| formula | symmetry | functional | volume [Å³ per atom] |
|---|---|---|---|
| Ti3MoW2Ge2Si | Amm2, #38 | DFT (PBEsol) | 15 |